DFT results

formula; symmetry; system; theory; remark; result
chromium(II) orthophosphate (Cr₃(PO₄)₂); No. 14; -; r2SCAN+U; -; E_f -2.3 eV per atom
inverse perovskite CInSc₃; -; (1 0 0) surface plane, top layer Sc₂C, then ScIn; r²SCAN; -; work function 3.4 eV
Tl4Ta2S11; P-1; (110) surface, ending in TlS3 over Tl, from the bulk band edges; r2SCAN+rVV10; -; EA 3.5 eV
CdI2-type vanadium(II) iodide; No. 164; (101̄3) surface plane, top layer I, then I, V and I, from the bulk band edges; HSE06; -; ionization potential (IP) 6.7 eV
Sr2SnGe; P21/m; (100) surface, ending in Sn over Sr; r²SCAN; -; work function 3.4 eV
strontium zinc nitride (SrZn₂N₂); No. 164; (0001) surface plane, top layer Zn, then N, from the bulk band edges; HSE06; -; EA 2.8 eV
monoclinic hafnium(IV) oxide; No. 14; defect pair of a magnesium-for-hafnium substitution and a magnesium-for-hafnium substitution (Mg_Hf–Mg_Hf); PBE0; "the host may rearrange around Mg_Hf–Mg_Hf(0); the host may rearrange around Mg_Hf–Mg_Hf(-1)"; E(-/0) - E_VBM 1.57 eV
TiNbC2; P4/mmm; (100) surface, ending in half a plane of NbC over TiC; r²SCAN; -; work function 3.5 eV